Simulation summary

hydroxylated alpha-phase Al2O3 (0001) with 15.3 × 10¹⁴ bridging OH groups per cm², C atom (in a molecule with no bond to the surface; bonded to H, 2 C and Ru; one of 4 alike) of intact adsorbed tricarbonyl(1,3-cyclohexadiene)ruthenium, surface concentration Γ = 0.73 nm⁻² by PBEsol ΔSCF on r2SCAN+rVV10 geometries (remark: its lab check passed, but had no case like this) => EB(C 1s) (adsorbate-free surface E_vac = 0, calibrated to one experimental line) 289.39 eV
hydroxylated m-HfO2(-111) surface with terminal OH, bridging OH and H2O coverages of 2.3, 2.3 and 2.3 nm⁻², C atom (in C4H12NSi; bonded to 2 H, N and C; C-N 1.50 Å, C-C 1.53 Å) of the adsorbed product of the step O-H* + SiH2(NEt2)2 → O-SiH2(NEt2)* + HNEt2, surface concentration Γ = 0.76 nm⁻² by HSE06 ΔSCF on r2SCAN+rVV10 geometries (remark: its lab check passed, but had no case like this; the product may have lower forms) => EB(C 1s) (adsorbate-free surface E_vac = 0, calibrated to one experimental line) 290.28 eV
Ru(0001)-(1×1)-H with H in all fcc hollows, C atom (in a molecule with no bond to the surface; bonded to 3 C and Ru; one of 2 alike) of intact adsorbed Ru(EtCp)2, surface concentration Γ = 0.99 nm⁻² by r2SCAN ΔSCF on r2SCAN+rVV10 geometries (remark: its lab check passed, but had no case like this; the hole is probably overscreened in this small cell) => C 1s core-level binding energy relative to EF (calibrated against one experimental peak) 284.20 eV
AlN(10-10), with one NH2 on each top Al and one H on each top N, C atom (in C5H7O2, which has no bond to the surface; bonded to O and 2 C; one of 2 alike) of reacted acetylacetone (enol) (split into C5H7O2 (with no bond to the surface) and H (on N)), coverage 1.08 per nm² by HSE06 ΔSCF on r2SCAN+rVV10 geometries (remark: its lab check passed, but had no case like this; other products may be lower) => EB(C 1s) (adsorbate-free surface E_vac = 0, calibrated to one experimental line) 290.93 eV